First-principles data

* (001)-oriented Mo1 W6 surface (Fmmm), 15.6 Å thin film: r2SCAN mean nearest-neighbour distance 2.703 Å, geometric slab thickness excluding atomic radii 13.27 Å, shortest interatomic distance 2.680 Å
* (110)-oriented Mo4 Rh1 V5 surface (P4/mmm), 8.6 Å thin film: r2SCAN mean nearest-neighbour distance 2.544 Å, geometric slab thickness excluding atomic radii 6.481 Å, shortest interatomic distance 2.446 Å
* (110)-oriented Co1 Ir1 Mo2 surface (P4/mmm), 5.7 Å thin film: r2SCAN mean nearest-neighbour distance 2.553 Å, geometric slab thickness excluding atomic radii 3.743 Å, shortest interatomic distance 2.470 Å
* (0001)-oriented Mo4 Ta3 surface (R-3m), 13.0 Å thin film: r2SCAN mean nearest-neighbour distance 2.675 Å, geometric slab thickness excluding atomic radii 11.62 Å, shortest interatomic distance 2.559 Å
* (010)-oriented Ge1 Ni2 Si1 Ti2 surface (Pmc21), 21.1 Å thin film: r2SCAN mean nearest-neighbour distance 2.400 Å, geometric slab thickness excluding atomic radii 19.77 Å, shortest interatomic distance 2.253 Å
* PdNiCuIn2 (P3m1), (11-20) surface, 8.6 Å film: r2SCAN mean nearest-neighbour distance 2.544 Å, geometric slab thickness excluding atomic radii 6.944 Å, shortest interatomic distance 2.491 Å
* (11-20)-oriented Rh1 Y2 Zn6 surface (P-3m1), 8.4 Å thin film: r2SCAN mean nearest-neighbour distance 2.598 Å, geometric slab thickness excluding atomic radii 8.039 Å, shortest interatomic distance 2.465 Å
* (100)-oriented Ag3 Hf1 surface (P4/nmm), 9.6 Å thin film: r2SCAN mean nearest-neighbour distance 2.849 Å, geometric slab thickness excluding atomic radii 8.124 Å, shortest interatomic distance 2.764 Å
* Ag2ZnGeS4 (Pmn21), (110) surface, 10.2 Å film: HSE06 mean nearest-neighbour distance 2.301 Å, geometric slab thickness excluding atomic radii 9.292 Å, shortest interatomic distance 2.172 Å
* (010)-oriented F2 O2 Rb1 surface (C2/m), 6.6 Å thin film: PBEsol mean nearest-neighbour distance 1.799 Å, geometric slab thickness excluding atomic radii 4.099 Å, shortest interatomic distance 1.162 Å
* LiUN2 (I41/amd), (001) surface, 11.0 Å film: PBEsol mean nearest-neighbour distance 2.171 Å, geometric slab thickness excluding atomic radii 8.123 Å, shortest interatomic distance 2.162 Å
* (101)-oriented Nb8 Ru1 surface (I4/mmm), 9.2 Å thin film: r2SCAN mean nearest-neighbour distance 2.654 Å, geometric slab thickness excluding atomic radii 7.947 Å, shortest interatomic distance 2.559 Å
* ThAsS (P4/nmm), (101) surface, 14.3 Å film: r2SCAN mean nearest-neighbour distance 2.825 Å, geometric slab thickness excluding atomic radii 13.38 Å, shortest interatomic distance 2.577 Å
* (10-10)-oriented Cu4 Ge2 Mn3 surface (P-62m), 17.9 Å thin film: r2SCAN mean nearest-neighbour distance 2.499 Å, geometric slab thickness excluding atomic radii 16.43 Å, shortest interatomic distance 2.453 Å
* (001)-oriented Au1 Zn1 surface (P213), 10.0 Å thin film: r2SCAN mean nearest-neighbour distance 2.587 Å, geometric slab thickness excluding atomic radii 8.210 Å, shortest interatomic distance 2.562 Å
* CsI2Br (cesium diiodobromide) (Pnma), (001)-oriented surface, 9.7 Å thin film: r2SCAN mean nearest-neighbour distance 3.047 Å, geometric slab thickness excluding atomic radii 9.725 Å, shortest interatomic distance 2.789 Å